Calculated properties

When the reaction Si3H8(g) + H* → Si2H5* + SiH4(g) (exchange with a surface group; the molecule's Si atom gives one of its own H atoms to the leaving group, and takes the surface's) at a surface Si atom at a step's edge on H-covered Si(001)-2×1 with unrebonded SB steps (4.73 nm² cell) is calculated with rev-vdW-DF2//r²SCAN+rVV10 (remark: not checked against measurements), the pre-reaction adsorption energy, negative when bound is -0.40 eV, the energy change on going from the separated reactants to the separated products is -0.22 eV, the reaction energy to the adsorbed product state, referenced to the separated reactants, before desorption is -0.39 eV and the energy of desorption of the gaseous product is 0.17 eV.

When the reaction O-H* + HfCl4 → O-HfCl3* + HCl (first ligand exchange) on hydroxylated monoclinic ZrO2(-111), with 2.3 terminal OH, 2.3 bridging OH and 2.3 H2O per nm² (simulation cell of area 1.33 nm²) is calculated with rev-vdW-DF2//r²SCAN+rVV10 (remark: not checked against measurements; includes a rearrangement of the surface; other bonds change too), the reactant Ead (negative for exothermic adsorption) is -2.43 eV.

When the reaction Ge2H6(g) + H* → GeH3* + GeH4(g) (exchange with a surface group; the molecule's Ge atom gives one of its own H atoms to the leaving group, and takes the surface's) at a surface Si atom on H-covered Si0.75Ge0.25(001) 2×1 surface, epitaxially strained by −1.0% to match Si (surface supercell of 2.36 nm²) is calculated with r²SCAN+rVV10 (remark: not checked against measurements; one random arrangement of the alloy), the pre-reaction adsorption energy, negative when bound is -0.36 eV, the energy change on going from the separated reactants to the separated products is -0.15 eV, the reaction energy to the adsorbed product state, referenced to the separated reactants, before desorption is -0.30 eV and the energy of desorption of the gaseous product is 0.15 eV.

When the reaction SiHCl3(g) → SiHCl2* + Cl* (dissociative adsorption; the two halves go to the two atoms of one dimer) at whichever two nearby dimer atoms give the lowest path (bare Ge and bare Ge) on adsorbate-free Si(001)-(2×1) surface whose three outermost layers are germanium (surface supercell of 2.36 nm²) is calculated with HSE06-D3(BJ)//r²SCAN+rVV10 (remark: not checked against measurements), the pre-reaction adsorption energy, negative when bound is -0.56 eV and the overall reaction energy, from the separated reactants to the product is -1.86 eV.

We ran RPBE//r²SCAN+rVV10 on the etch step (*O)3SiF + PF3(g) → (*O)2SiF2 + *OPF2 (PF3 breaking the Si-O back bond) on hydroxylated (101) face of α-cristobalite (SiO2) bearing 4.9 Q³ silanols per nm² (in-plane cell area of 1.63 nm²) (remark: not checked against measurements) and found that its initial-state adsorption energy Ead (negative for binding) is 0.14 eV and its energy of the product state with respect to the non-interacting reactants is 1.55 eV.

We ran rev-vdW-DF2//r²SCAN+rVV10 on the etch step *Ga + *AsH2 + HF(g) → *Ga-F + AsH3(g) (HF turning AsH2 into AsH3; once the site has reacted with 1 HF) on GaAs(110), with one OH on each top Ga and one H on each top As (cell area 1.35 nm²) (remark: not checked against measurements; the surface is metastable, as it has a lower form) and found that its binding energy of the reactant on the surface before reaction (negative if bound) is -0.89 eV.

We ran ωB97M-V//r²SCAN+rVV10 with a CCSD(T) cluster correction on the reaction N-H* + SiMe3(NC4H8) → N-SiMe3* + pyrrolidine (first ligand exchange) on β-Si3N4(0001) terminated with 6.0 NH2 and 6.0 NH groups per nm² (surface supercell of 1.50 nm²) (remark: not checked against measurements) and found that its pre-reaction adsorption energy, negative when bound is -0.69 eV, its energy change on going from the separated reactants to the separated products is -0.33 eV, its reaction energy to the adsorbed product state, referenced to the separated reactants, before desorption is -0.78 eV and its energy of desorption of the gaseous product is 0.44 eV.

When the reaction SiMe3(NMe2) → SiMe3* + NMe2* (dissociative adsorption) on bare (0001)-oriented α-Al2O3 substrate (surface supercell of 1.37 nm²) is calculated with RPBE//r²SCAN+rVV10 (remark: not checked against measurements), the pre-reaction adsorption energy, negative when bound is -0.84 eV, the overall reaction energy, from the separated reactants to the product is 0.31 eV and the reaction energy relative to the separated reactants, product at the best site found is 0.33 eV.

When the reaction Si2H6(g) → Si2H5* + H* (dissociative adsorption; Si2H5 goes to the C atom and H to the Si atom) at the two atoms of one dimer (bare Si and bare C) on bare Si(001)-2×1 surface (surface supercell of 2.36 nm²) is calculated with HSE06-D3(BJ)//r²SCAN+rVV10 (remark: not checked against measurements), the pre-reaction adsorption energy, negative when bound is -0.68 eV and the overall reaction energy, from the separated reactants to the product is -2.75 eV.

We ran RPBE//r²SCAN+rVV10 on the etch step CF4(g) → CF3 (on 1 O and 1 Ti) + F (on 1 Ti) (CF4 breaking its C-F bond) on adsorbate-free rutile-type TiO2(110) (cell area 1.15 nm²) (remark: not checked against measurements; sensitive to the slab's thickness) and found that its binding energy of the reactant on the surface before reaction (negative if bound) is 0.29 eV and its reaction energy ΔEr from the isolated reactants to the product is -0.67 eV.

We ran rev-vdW-DF2//r²SCAN+rVV10 on the etch step *GaF + HF(g) → *GaF-F + H (on 1 N) (HF splitting its H-F bond) on GaN(0001), with three F for every four top Ga atoms (starting geometry around one N atom: N-Ga bonds of 1.95, 1.95, 1.95 and 1.97 Å, in a cell of 1.05 nm²) (remark: not checked against measurements; the polar slab has an unscreened field) and found that its binding energy of the reactant on the surface before reaction (negative if bound) is -1.05 eV and its reaction energy ΔEr from the isolated reactants to the product is -0.28 eV.

We ran rev-vdW-DF2//r²SCAN+rVV10 on the reaction Si2H6(g) → Si2H5* + H* (dissociative adsorption) at the two atoms of one dimer (bare Si and bare Si) on clean Si(001)-2x1, one Sb in the nearest non-bonded like site of the top layer (surface supercell of 2.36 nm²) (remark: not checked against measurements) and found that its pre-reaction adsorption energy, negative when bound is -0.57 eV and its overall reaction energy, from the separated reactants to the product is -2.37 eV.

When the etch step (*Ge)(*GeH)GeF2 + HF(g) → (*Ge)GeF3 + *GeH2 (HF breaking the Ge-Ge chain bond; once the site has reacted with 1 HF) on H-terminated Ge(110) (one H per surface Ge atom) (in-plane cell area of 1.36 nm²) is calculated with rev-vdW-DF2//r²SCAN+rVV10 (remark: not checked against measurements), the initial-state adsorption energy Ead (negative for binding) is -0.34 eV and the energy of the product state with respect to the non-interacting reactants is 0.15 eV.

We ran HSE06-D3(BJ)//r²SCAN+rVV10 on the reaction GeH4(g) → GeH3* + H* (dissociative adsorption; GeH3 goes to the P atom and H to the Ge atom) at the two atoms of one dimer (bare Ge and bare P) on clean Ge(001)-2×1 (2.56 nm² cell) (remark: not checked against measurements; its electronic state is in doubt) and found that its pre-reaction adsorption energy, negative when bound is -0.42 eV and its overall reaction energy, from the separated reactants to the product is -1.50 eV.

We ran ωB97M-V//r²SCAN+rVV10 with a CCSD(T) cluster correction on the reaction C2H4(g) → C2H4* (addition to dangling bonds; one C atom bonds to the bare site) at a bare C atom on otherwise H-covered diamond(001)-2×1 (H adsorbed on a neighbouring C atom, 1.01 nm² slab cell) (remark: not checked against measurements) and found that its pre-reaction adsorption energy, negative when bound is -0.21 eV and its overall reaction energy, from the separated reactants to the product is -1.16 eV.

We ran HSE06-D3(BJ)//r²SCAN+rVV10 on the ligand transfer F* + Hhfac → hfac* + HF, which hands hfac to a top Y atom (originally bonded to 8 F) on (010) YF3 (cell area 1.66 nm²) (remark: not checked against measurements) and found that its binding energy of the reactant on the surface before reaction (negative if bound) is -1.01 eV, its reaction energy to the adsorbed products, referenced to the separated reactants, excluding desorption is -0.54 eV and its reaction energy from the separated reactants to the separated products, in the surface's lowest form found is -0.22 eV.

When the reaction O-H* + Sn(NMe2)4 → O-Sn(NMe2)3* + HNMe2 (first ligand exchange) on hydroxylated (110) face of rutile SnO2 with 4.7 terminal OH and 4.7 bridging OH per nm² (surface supercell of 1.29 nm²) is calculated with HSE06-D3(BJ)//r²SCAN+rVV10 (remark: not checked against measurements; sensitive to the slab's thickness), the pre-reaction adsorption energy, negative when bound is -1.13 eV.

We ran r²SCAN+rVV10 on the reaction B2H6(g) → BH3* + BH3(g) (dissociative adsorption) at the two atoms of one dimer (bare Si and bare Si) on Si(001)-2×1 with H background coverage around the reaction site and one Ga atom just beneath that site (surface supercell of 2.36 nm²) (remark: not checked against measurements) and found that its pre-reaction adsorption energy, negative when bound is -0.30 eV, its energy change on going from the separated reactants to the separated products is 1.23 eV and its reaction energy from separated reactants to separated products, best site found is 0.36 eV.

When the ligand transfer F* + SiCl4 → Cl* + SiFCl3, which hands Cl to a top Al atom (originally bonded to 6 F; already with 1 Cl in place of as many F) on six-coordinate site of α-AlF3(01-12) (cell area 1.92 nm²) is calculated with r²SCAN+rVV10 (remark: not checked against measurements), the binding energy of the reactant on the surface before reaction (negative if bound) is -0.65 eV, the reaction energy to the adsorbed products, referenced to the separated reactants, excluding desorption is 0.39 eV and the reaction energy from the separated reactants to the separated products, in the surface's lowest form found is 0.34 eV.

When the reaction O-Si(SiCl3)Cl2* + H2O → O-Si(SiCl3)Cl(OH)* + HCl (co-reactant's ligand exchange; following O-H* + Si2Cl6 → O-Si(SiCl3)Cl2* + HCl; the grafted Si is bonded to one O of the surface; SiCl3 = trichlorosilyl) on amorphous InGaZnO4 with 6.9 OH/nm² (surface supercell of 1.16 nm²) is calculated with r²SCAN+rVV10 (remark: not checked against measurements; one patch of a glass that a learned potential made), the pre-reaction adsorption energy, negative when bound is -0.78 eV, the energy change on going from the separated reactants to the separated products is -0.13 eV, the reaction energy from separated reactants to separated products, best site found is -0.34 eV, the reaction energy to the adsorbed product state, referenced to the separated reactants, before desorption is -0.49 eV and the energy of desorption of the gaseous product is 0.36 eV.

We ran RPBE//r²SCAN+rVV10 on the ligand transfer F* + SiCl2(CH3)2 → Cl* + SiFCl(CH3)2, which hands Cl to the added Hf atom (originally bonded to 6 F) on HfF4(100) slab with one more HfF4 unit (cell area 1.52 nm²) (remark: not checked against measurements) and found that its binding energy of the reactant on the surface before reaction (negative if bound) is 0.11 eV, its energy change of reaction, separated reactants to products after desorption is -0.06 eV, its reaction energy to the adsorbed products, referenced to the separated reactants, excluding desorption is 0.03 eV and its ΔE_des of the gaseous product is -0.09 eV.